DFT results

Compound	Space group	Case	experiment	Functional	Remark	Result
K₃MoO₄	P2₁/c	temperature: 300	-	Boltzmann equation in the hybrid HSE06	-	mean relative phonon linewidth at 300 K (BTE, HSE06) 8.66 %
CdSb₂I₂	R-3m	-	-	vdW-DF-cx	-	ρ_calc 5.85 g/cm3; decomposition energy ΔEd (compound minus competing phases) 60 meV/atom
Zr₄NbN₅	I4/m	-	-	r2SCAN with the coupling to phonons	-	r2SCAN Sommerfeld coefficient 13.23 mJ/(mol K²)
Ti₆Si₂P	P-62m	-	-	DFT-r2SCAN	-	computed E_gap 0.00 eV
CsAl₅S₈	I-4m2	-	-	DFT-r2SCAN	-	formation energy -1.34 eV per atom
Be2GeSiN4	Pmn21	temperature: 300, mass of: Ge, mass: 28.1	-	Boltzmann equation in r2SCAN, with Ge's mass set to 28.1	-	relative coherence contribution to the lattice thermal conductivity at 300 K (BTE, r2SCAN, one element's mass changed) 0.19 %; Γ_4ph/Γ_total of heat-carrying phonons at 300 K (r2SCAN, BTE, mass of one element changed) 1.8 %; phonon mean free path at 50% cumulative lattice thermal conductivity at 300 K (BTE, r2SCAN, one element's mass changed) 181.5 nm; BTE-calculated LTC along the a axis at 300 K using r2SCAN with one element assigned a different mass 158.65 W/m-K; phonon thermal conductivity along the b axis at T = 300 K from r²SCAN Boltzmann transport calculations with the mass of one atomic species modified 113.78 W/m-K; lattice thermal conductivity along the c axis at 300 K (BTE, r2SCAN, one element's mass modified) 134.28 W/m-K
Cu₂NiGeO₄	C2/m	temperature: 300	-	Boltzmann equation in the hybrid HSE06	without scattering by spins	Tr(κph)/3 at 300 K at the HSE06 level 28.8 W/m-K; LTC in the most thermally resistive direction at 300 K from the phonon Boltzmann equation at the HSE06 level 20.87 W/m-K; max/min LTC anisotropy at 300 K (DFT-HSE06 + BTE) 1.95
CoNi	I4₁/amd	-	-	DFT-r2SCAN	-	ρ_calc 9.19 g/cm3; decomposition energy ΔEd (compound minus competing phases) 17 meV/atom; atomization energy per atom 4.70 eV per atom; density of states at the Fermi level 0.76 per eV per atom
Ta6Zn7	R-3m	(10-11) surface	-	DFT-r2SCAN	-	surface formation energy 2.41 J/m2
TlCu₃S₂	P2₁/c	-	-	DFT-r2SCAN	-	bulk modulus 48 GPa
La₂Ga₂Te	R-3m	spin-orbit: if heavy	-	the Boltzmann equation for a metal (r2SCAN, scaled by Ziman's formula, with PBEsol's spin-orbit correction)	-	phonon contribution to the resistivity at 77 K from Ziman's formula with the r2SCAN functional and any spin-orbit coupling (SOC) correction 9.79 μΩ-cm
La2Sn2O7	Fd-3m	temperature: 300	-	Boltzmann equation in PET-MAD, on a structure that the potential relaxed and DFT didn't	-	directionally averaged lattice contribution to the thermal conductivity at 300 K (MLFF + BTE) 6.20 W/m-K; MLIP-BTE lattice thermal conductivity κL in the best-conducting direction at 300 K 6.20 W/m-K; smallest eigenvalue of κ_lat (ML potential, phonon BTE, T = 300 K) 6.20 W/m-K; max-to-min anisotropy ratio of the phonon thermal conductivity at 300 K from BTE calculations with a machine-learned force field 1.00; mean phonon thermal conductivity κph at 300 K for isotopically pure material (Boltzmann transport, machine-learned force field) 6.22 W/m-K; MLIP-predicted mean relative line width of the phonon modes at 300 K from the Peierls-Boltzmann equation 2.16 %
TlCl₃	Fddd	-	-	DFT-r2SCAN	-	bulk modulus 11 GPa
Al₂Zr₅O₁₃	P2/m	-	-	r2SCANh	-	high-frequency dielectric constant ε∞ 2.89; lowest optical phonon frequency ω_opt(Γ) 34 cm⁻¹; maximum phonon frequency ω_max at Γ (with NAC) 1140 cm⁻¹
YN	P63/mmc	-	YN (Fm-3m): band gap 1.5 eV	DFT-r2SCAN	-	computed E_gap 0.66 eV
CaMg₂(PO₄)₂	P-3	-	-	DFT-r2SCAN	-	volume per atom 13.4 Å³ per atom
Zr₅Al₂SiN	I4/mcm	-	-	DFT-r2SCAN	the magnetic order is undecided	net magnetization 0.09 Bohr magnetons per atom
Ta₃Re	Immm	-	-	DFT-r2SCAN	-	volume per atom 17.0 Å³ per atom
NiTi₂O₅	Cmcm	-	-	r2SCAN+U, with HSE06's ε∞	-	low-frequency dielectric constant 23.0
LiCaPbInSe₄	Imma	-	-	DFT-r2SCAN	-	volume per atom 24.8 Å³ per atom
Li2PdSi	P42/mmc	-	-	DFT-r2SCAN	-	net magnetization 0.00 Bohr magnetons per atom
calcite-type AlBO3	R-3c	-	-	PBE0	-	high-frequency dielectric constant ε∞ 3.00; lowest optical phonon frequency ω_opt(Γ) 319 cm⁻¹; maximum phonon frequency ω_max at Γ (with NAC) 1472 cm⁻¹
Na₂N	I4/mmm	-	-	rev-vdW-DF2	-	net magnetization 0.00 Bohr magnetons per atom
(11-20) ordered Na₀.₅Li₀.₅SnBr₁.₅Cl₁.₅ surface	R3	-	-	r2SCAN+rVV10	-	surface formation energy 0.23 J/m2